Calculated properties

- RbNi4Sb12 in Im-3, #204: r²SCAN average volume per atom 23.6 Å³/atom
- Sn2Te3 in R-3m, #166: HSE calculated energy band gap 0.00 eV